## hexagonal zinc monoxide in P63mc, (10-10) cleavage, wurtzite-type, cleavage plane between layers spaced 1.87 Å apart, exposing zinc and oxygen on each face
r2SCAN meta-GGA results
traction (at a rigid opening of 1.4 Å): 8.62 GPa
traction (at a rigid opening of 1.9 Å): 4.08 GPa
traction (at a rigid opening of 2.6 Å): 1.49 GPa
traction (at a rigid opening of 3.6 Å): 0.40 GPa

## cubic titanium(III) nitride in Fm-3m, (211) cleavage, interlayer spacing 0.86 Å at the cut, mixed Ti/N termination on both faces
r2SCAN meta-GGA results
remark: r2SCAN probably overstates the clean faces' magnetism
traction (at a rigid opening of 1.4 Å): 28.6 GPa
traction (at a rigid opening of 1.9 Å): 14.6 GPa
traction (at a rigid opening of 2.6 Å): 5.87 GPa
traction (at a rigid opening of 3.6 Å): 1.73 GPa

## cubic hafnium(III) nitride in Fm-3m, (100) cleavage, interlayer spacing 2.26 Å at the cut, mixed Hf/N termination on both faces
r2SCAN meta-GGA results
traction (at a rigid opening of 0.15 Å): 22.8 GPa
traction (at a rigid opening of 0.3 Å): 31.6 GPa
traction (at a rigid opening of 0.45 Å): 33.0 GPa
traction (at a rigid opening of 0.6 Å): 30.7 GPa
traction (at a rigid opening of 0.8 Å): 24.8 GPa
traction (at a rigid opening of 1.05 Å): 14.7 GPa

## cubic copper in Fm-3m, (111) cleavage through a layer of substitutional Ta on Cu sites, 4.52 Ta atoms/nm² (1 per 4 primitive surface cells), charge-neutral supercell, cleaved between atomic layers 2.06 Å apart
r2SCAN meta-GGA results
traction (at a rigid opening of 0.25 Å): 19.1 GPa
traction (at a rigid opening of 0.45 Å): 23.0 GPa
traction (at a rigid opening of 0.49 Å): 23.0 GPa
traction (at a rigid opening of 0.65 Å): 22.1 GPa
traction (at a rigid opening of 0.9 Å): 18.6 GPa
traction (at a rigid opening of 1.4 Å): 10.9 GPa